We ran r2SCAN+rVV10 on orthorhombic BBeLiN$_{2}$ (space group Pmma, No. 51) and found that its ρ is 2.16 g/cm³ and its atomisation energy per atom is 5.43 eV/atom.
We ran DFT (r2SCAN) on ThN6 (space group P63/m) and found that its ρ is 4.16 g/cm³, its energy relative to the most stable decomposition products is 443 meV atom⁻¹, its atomisation energy per atom is 5.13 eV/atom and its total DOS at the Fermi energy is 0.61 per eV per atom.
When orthorhombic ordered Rb$_{0.5}$Na$_{0.5}$NbO$_{3}$ (space group Amm2, No. 38) is calculated with DFT (r2SCAN), the ρ is 4.91 g/cm³ and the atomisation energy per atom is 5.88 eV/atom.
We ran r2SCAN+rVV10 on 3R-NbS$_{2}$ and found that its ρ is 4.40 g/cm³ and its energy relative to the most stable decomposition products is -3 meV atom⁻¹. Experimentally, it has a density of 4.4 g/cm³ (rhombohedral, 298 K).